Calculated properties

Compound; System; Functional; Shortest bond length W-W [Å]; Longest bond length W-W [Å]; Bond length W-Hf (to the adsorbate) [Å]
pristine W(110); "surface W atom (bonded to 10 W, and to Hf of the adsorbate; 0.1 Å below the adsorbate-free surface's top heavy atom) beside intact adsorbed Hf(OMe)4, θ = 0.88 nm⁻²"; r2SCAN+rVV10; 2.62; 3.32; 2.76